Crystal	Symmetry	Theory	Elastic stiffness C44 [GPa]	Elastic stiffness C55 [GPa]	Elastic stiffness C66 [GPa]
Al1 Sb1 Y2	Amm2	r²SCAN+rVV10	41.5	30.4	85.4